First-principles data

According to HSE06 (partly with r²SCAN force constants) + T-matrix and Boltzmann transport, Ga_C in β-SiC (q = -1, n_def = 1 × 10²⁰ cm⁻³, no scattering by free carriers) (remark: the same calculation in r2SCAN missed its lab check on dopants that give free carriers; the defect's scattering is probably a little low; may not be converged in the phonon mesh) has a decrease in the lattice contribution to the thermal conductivity at 300 K of 61 % and an extra thermal resistivity at T = 300 K of 2.9 m K/kW.